Simulation summary

According to DFT-PBEsol, GaLi4H4 (I4/m, tetragonal) has a ΔHf of -0.23 eV atom⁻¹.
According to AM05, Cd4ZnTe5 (R3m) has an average electron effective mass of 0.07 mₑ.
At the DFT-PBEsol level, Cu4CdMgSi2Se8 (Pm, monoclinic) (under biaxial strain of -2% in the (001) plane) shows a hole effective mass (harmonic mean over directions) of 0.311 mₑ, a strain energy Es of 6.035 meV/atom and a ⟨σ∥⟩ (tension positive) of -2.164 GPa.
According to RPBE, Sn3GeSi2N8 (Pm) (remark: doubtful: it includes the strain energy of another functional's geometry) has a ΔHf of 0.02 eV atom⁻¹.
At the DFT-PBE level, zinc blende GaP (F-43m, cubic) shows a unit-cell parameter a of 5.502 Å, a mass density of 4.015 g/cm3 and a mean nearest-neighbour distance of 2.383 Å. As measured, GaP (F-43m) has a = 5.45 Å (cubic, 298 K) and a density of 4.13 g/cm³ (zincblende, 300 K).
According to DFT-PBE, NbMoNi6 (P-6m2) (at 2.5 GPa) has a DOS near EF (about ±0.2 eV) of 0.683 states/eV per atom.
According to GFN1-xTB (tight binding), PbSi5N8 (Pm, monoclinic) has an arithmetic mean of the Voigt and Reuss shear moduli of 62.61 GPa, an isotropic Young's modulus in the Voigt–Reuss–Hill (VRH) scheme of 164.2 GPa, a Poisson's ratio (Voigt–Reuss–Hill average) of 0.311, a vL (polycrystal) of 7.190 km/s and an aggregate shear-wave velocity VS of 3.765 km/s.
At the HSE06@PBE level, Ba3HfSn2O9 (P4/mmm) shows a calculated lowest direct band-gap energy E_dir of 3.533 eV.
According to rev-vdW-DF2, MoTiZr2S8 (P2/m, monoclinic) has a mean atomic volume of 20.0 Å^3/atom.
At the revTPSS level, Zn2Hg2SnS5 (Imm2, orthorhombic) shows an average electron effective mass of 0.33 mₑ.
At the PET-OMat-S (machine-learned potential) level, CrTaN2 (P4/mmm, tetragonal) shows a mean atomic volume of 9.9 Å^3/atom.
According to DFT-PBE, GePb3C3Sn (Pm, monoclinic) has a DOS near EF (about ±0.2 eV) of 0.183 states/eV per atom.